CaO6 (space group Fddd) was studied in r2SCAN, where its ρ equals 2.72 g/cm3, its signed distance to the hull of all other phases (positive above) equals 192 meV atom⁻¹ and its cohesive energy per atom equals 3.48 eV/atom.
Within r2SCAN+U, quadruple perovskite LuCu₃Fe₄O₁₂ is found to have a ρ of 6.52 g/cm3 and a signed distance to the hull of all other phases (positive above) of 55 meV atom⁻¹.
cubic double perovskite Ba₂ScTaO₆ was studied in PBE, where its ρ equals 6.96 g/cm3, its signed distance to the hull of all other phases (positive above) equals -76 meV atom⁻¹ and its cohesive energy per atom equals 6.67 eV/atom.
CdMoF₆ (space group R3̄, No. 148) was studied in r2SCAN+U, where its ρ equals 4.53 g/cm3 and its signed distance to the hull of all other phases (positive above) equals -19 meV atom⁻¹.
GaAlAs₂ (space group P4̄m2, No. 115) was studied in r2SCAN, where its ρ equals 4.49 g/cm3, its signed distance to the hull of all other phases (positive above) equals 2 meV atom⁻¹ and its cohesive energy per atom equals 3.58 eV/atom.
Cs₂MnP₂ (space group Ibam, No. 72) was studied in PBE, where its ρ equals 3.80 g/cm3, its signed distance to the hull of all other phases (positive above) equals 43 meV atom⁻¹, its cohesive energy per atom equals 2.85 eV/atom and its electronic DOS g(EF) equals 0.71 per eV per atom.
Within r2SCAN, NaRu2Si2 (space group I4/mmm) is found to have a ρ of 5.70 g/cm3, a signed distance to the hull of all other phases (positive above) of 136 meV atom⁻¹, a cohesive energy per atom of 4.99 eV/atom and an electronic DOS g(EF) of 0.53 per eV per atom.
double perovskite strontium copper tungstate was studied in r2SCAN, where its ρ equals 6.94 g/cm3 and its cohesive energy per atom equals 5.76 eV/atom.
Within r2SCAN+rVV10, Zr₂CI₂ (space group P3̄m1, No. 164) is found to have a ρ of 6.49 g/cm3, a signed distance to the hull of all other phases (positive above) of -1 meV atom⁻¹, a cohesive energy per atom of 5.59 eV/atom and an electronic DOS g(EF) of 0.15 per eV per atom.
antimony(V) oxide (space group P1̄, No. 2) was studied in r2SCAN, where its ρ equals 4.95 g/cm3 and its cohesive energy per atom equals 4.04 eV/atom. In the lab, Sb2O5 (C2/c) shows a density of 6.7 g/cm³. In the lab, Sb2O5 (cubic) shows a cohesive energy of 4.0952 eV per atom (0 K).
SiO₂N (space group Fdd2, No. 43) was studied in r2SCAN, where its ρ equals 2.00 g/cm3, its signed distance to the hull of all other phases (positive above) equals 13 meV atom⁻¹ and its cohesive energy per atom equals 6.04 eV/atom.
Within r2SCAN, NbNiB₂ (space group Pnma, No. 62) is found to have a ρ of 7.48 g/cm3, a cohesive energy per atom of 6.53 eV/atom and an electronic DOS g(EF) of 0.428 per eV per atom.
Within PBE, LaIr₂P₂ (space group C2, No. 5) is found to have a ρ of 10.29 g/cm3, a signed distance to the hull of all other phases (positive above) of 9 meV atom⁻¹, a cohesive energy per atom of 6.20 eV/atom and an electronic DOS g(EF) of 0.37 per eV per atom.
NaGdRu4P4 (space group P4/mmm) was studied in r2SCAN, where its ρ equals 7.46 g/cm3, its signed distance to the hull of all other phases (positive above) equals 2 meV atom⁻¹, its cohesive energy per atom equals 5.29 eV/atom and its electronic DOS g(EF) equals 0.31 per eV per atom.
CdI2-type titanium dichloride (space group P3̄m1, No. 164) was studied in r2SCAN+U+rVV10, where its ρ equals 2.86 g/cm3 and its signed distance to the hull of all other phases (positive above) equals -95 meV atom⁻¹. Experiment gives it a density of 3.13 g/cm³ (C6).
Within r2SCAN+rVV10, Y2Cl3 (space group C2/m) is found to have a ρ of 3.69 g/cm3, a signed distance to the hull of all other phases (positive above) of -61 meV atom⁻¹ and a cohesive energy per atom of 4.76 eV/atom.
Within r2SCAN, Li₂ZnGe (space group P6₃/mmc, No. 194) is found to have a ρ of 3.90 g/cm3, a signed distance to the hull of all other phases (positive above) of -53 meV atom⁻¹, a cohesive energy per atom of 2.51 eV/atom and an electronic DOS g(EF) of 0.08 per eV per atom. Measurements on Li2ZnGe (low-temperature β, Li2ZnSi type, P-3m1) find a density of 3.77 g/cm³ (X-ray density, X-ray diffraction).
Y₉Cu (space group P4/mmm, No. 123) was studied in r2SCAN, where its ρ equals 4.64 g/cm3, its signed distance to the hull of all other phases (positive above) equals 62 meV atom⁻¹, its cohesive energy per atom equals 4.08 eV/atom and its electronic DOS g(EF) equals 0.86 per eV per atom.
Within r2SCAN+U+rVV10, Mn₇S₂Cl₁₀ (space group P3̄m1, No. 164) is found to have a ρ of 3.23 g/cm3 and a signed distance to the hull of all other phases (positive above) of 1 meV atom⁻¹.
Within r2SCAN, Ga₃Al₂As₅ (space group C2, No. 5) is found to have a ρ of 4.64 g/cm3, a signed distance to the hull of all other phases (positive above) of 3 meV atom⁻¹ and a cohesive energy per atom of 3.52 eV/atom.
CaAuAs (space group I4₁md, No. 109) was studied in r2SCAN, where its ρ equals 7.51 g/cm3, its signed distance to the hull of all other phases (positive above) equals 84 meV atom⁻¹, its cohesive energy per atom equals 3.70 eV/atom and its electronic DOS g(EF) equals 0.27 per eV per atom.
Within r2SCAN, TiVB4 (space group P6/mmm) is found to have a ρ of 4.84 g/cm3, a signed distance to the hull of all other phases (positive above) of 4 meV atom⁻¹, a cohesive energy per atom of 6.63 eV/atom and an electronic DOS g(EF) of 0.31 per eV per atom.
Within r2SCAN+rVV10, SbAsO₄ (space group P2₁/m, No. 11) is found to have a ρ of 4.94 g/cm3, a signed distance to the hull of all other phases (positive above) of 30 meV atom⁻¹ and a cohesive energy per atom of 4.29 eV/atom.
K₃Fe₂Si₂O₈ (space group P4̄, No. 81) was studied in PBE, where its ρ equals 2.84 g/cm3, its signed distance to the hull of all other phases (positive above) equals 36 meV atom⁻¹, its cohesive energy per atom equals 5.13 eV/atom and its electronic DOS g(EF) equals 0.68 per eV per atom.
Within r2SCAN, CaPt₄Bi (space group F4̄3m, No. 216) is found to have a ρ of 15.16 g/cm3, a signed distance to the hull of all other phases (positive above) of 82 meV atom⁻¹, a cohesive energy per atom of 5.07 eV/atom and an electronic DOS g(EF) of 0.79 per eV per atom.
LaAuGe (space group I4₁md, No. 109) was studied in r2SCAN, where its ρ equals 9.34 g/cm3, its signed distance to the hull of all other phases (positive above) equals 41 meV atom⁻¹, its cohesive energy per atom equals 4.68 eV/atom and its electronic DOS g(EF) equals 0.63 per eV per atom.
Within r2SCAN, CaB2C2 (space group I4/mcm) is found to have a ρ of 2.70 g/cm3, a signed distance to the hull of all other phases (positive above) of -71 meV atom⁻¹ and a cohesive energy per atom of 6.37 eV/atom.
Within r2SCAN, BeB2C2 (space group Pnma) is found to have a ρ of 2.36 g/cm3, a signed distance to the hull of all other phases (positive above) of 60 meV atom⁻¹, a cohesive energy per atom of 6.37 eV/atom and an electronic DOS g(EF) of 0.01 per eV per atom.
CeMg₂Ni (space group Cmcm, No. 63) was studied in r2SCAN, where its ρ equals 4.77 g/cm3, its signed distance to the hull of all other phases (positive above) equals 34 meV atom⁻¹, its cohesive energy per atom equals 3.18 eV/atom and its electronic DOS g(EF) equals 0.81 per eV per atom.
RbFeF3 (space group P4/mmm) was studied in r2SCAN+U, where its ρ equals 4.51 g/cm3 and its signed distance to the hull of all other phases (positive above) equals 6 meV atom⁻¹.
Sr₅MnBi₃O (space group P4/nmm, No. 129) was studied in r2SCAN, where its ρ equals 6.10 g/cm3, its signed distance to the hull of all other phases (positive above) equals 84 meV atom⁻¹, its cohesive energy per atom equals 3.51 eV/atom and its electronic DOS g(EF) equals 0.24 per eV per atom.
AuNbI6 (space group P-31c) was studied in r2SCAN+rVV10, where its ρ equals 6.35 g/cm3, its signed distance to the hull of all other phases (positive above) equals 74 meV atom⁻¹ and its cohesive energy per atom equals 2.74 eV/atom.